transition-state theory on rev-vdW-DF2//r2SCAN+rVV10 predicts that the reaction O-Mn(EtCp)* + NH3 → O-Mn(NH2)* + EtCpH (co-reactant's ligand exchange; following O-H* + Mn(EtCp)2 → O-Mn(EtCp)* + EtCpH; the grafted Mn is bonded to one O and one OH of the surface) on OH-terminated α-cristobalite SiO2(101), 4.9 single SiOH/nm² (lateral cell area of 1.63 nm²) (remark: r2SCAN+rVV10 missed its lab check on barriers; a lower path may exist) has a log₁₀ of the first-order rate constant for reaction from the adsorbed state, in s⁻¹, at 300 °C of 2.1 and a log₁₀ of the first-order rate constant for reaction from the adsorbed state, in s⁻¹, at 400 °C of 3.6.